DFT results

An In atom (bonded to 5 O; 3.78 Å from the defect) at an O vacancy (charge +2; the missing O was bonded to 1 In and 3 Zn; nearest metals Zn at 1.8 Å, Zn at 2.0 Å, In at 2.7 Å, Zn at 2.7 Å and In at 3.3 Å) in amorphous indium-zinc oxide (2:1 In:Zn) was studied in r2SCAN meta-GGA (remark: such values missed their lab check, which had only other elements; a learned potential made the glass), where its nuclear quadrupole interaction constant C_Q(¹¹⁵In) equals -301 MHz and its electric field gradient asymmetry parameter equals 0.38.